Computed values

At the GGA-PBEsol level, InAlNSb [No. 11] shows an atomic volume of 18.8 Å³/atom.

According to r²SCAN, NiCo4Ge2 [No. 166] (-1.5% biaxial strain parallel to (0001)) (remark: doubtful) has an atomic volume of 11.8 Å³/atom.

According to r²SCAN, Hf2W7 [No. 164] has an atomic volume of 16.8 Å³/atom.

According to WC, TiRuFeAl [F-43m] has an atomic volume of 13.0 Å³/atom.

According to HSE, Cu2CdSnS2Se2 [No. 7] has an atomic volume of 23.1 Å³/atom.

At the r²SCAN level, LaNi4Al3 [R-3m] shows an atomic volume of 15.0 Å³/atom.

At the TM level, BeSiSb2 [Amm2] shows an atomic volume of 24.0 Å³/atom.

According to HSEsol, NbCoCu4 [F-43m] (-1.5% biaxial strain in the (001) plane) has an atomic volume of 11.8 Å³/atom.

At the HISS level, CaCu2O3 [No. 59] (-1.5% uniaxial strain parallel to [100]) shows an atomic volume of 12.1 Å³/atom.

At the r²SCAN level, In2Ga2Al3P7 [No. 160] shows an atomic volume of 21.8 Å³/atom.

At the vdW-DF3-opt1 level, IrPt4Al5 [No. 123] shows an atomic volume of 14.2 Å³/atom.

At the GGA-PBEsol level, Nb11W [Immm] (+1.5% uniaxial strain along [010]) shows an atomic volume of 17.4 Å³/atom.

According to PET-OMat-S (machine-learned potential), TiCoRhSi [No. 65] has an atomic volume of 12.9 Å³/atom.

According to DFT-LDA, Mn2GeIn [No. 123] has an atomic volume of 13.6 Å³/atom.

At the r2SCAN+SOC level, Ti2ZrTaW4Si4 [No. 38] shows an atomic volume of 15.2 Å³/atom.

According to GGA-PBEsol, Ta2HfSiC4 [P3m1] has an atomic volume of 13.3 Å³/atom.